| Compound | Symmetry | Theory | Barrier height for layer gliding [meV Å⁻²] | Interlayer sliding barrier (at the harder gap if there are two) [meV Å⁻²] |
|---|---|---|---|---|
| rubidium oxide | P-3m1 | rev-vdW-DF2 | 2.03 | 2.03 |
| BiMo2S6Ta | C2/m | optB86b-vdW | 2.08 | 2.08 |